Within DFT-HSE06, a Cl interstitial (Cl_i) in diamond cubic Si (space group No. 227) (ground-state structure at each charge state q) is found to have an Ω_rel for q = +1 with EF at the valence-band maximum of 20.5 Å^3, a ΔV_rel (q = +1, EF = EC) of 17.7 Å^3, a dΔE_f/dε for (001) in-plane biaxial strain (positive in tension), q = +1, εF = 0 at the VBM of -158 meV/%, a minimum ∂E_form/∂ε over orientations, uniaxial tension along [110] with lateral relaxation, charge state +1, Fermi level at Ev of -150 meV/% and a maximum strain derivative of the defect formation energy over orientations, uniaxial tension along [110], charge state +1, Fermi level at the VBM of 3 meV/%.